Calculated properties

formula	method	energy relative to the fluorite structure [meV/atom]
ferroelectric orthorhombic HfO2	SevenNet-l3i5 (machine-learned potential)	-57.85
polar orthorhombic ZrO2	rigid-ion Morse (force field)	-17.92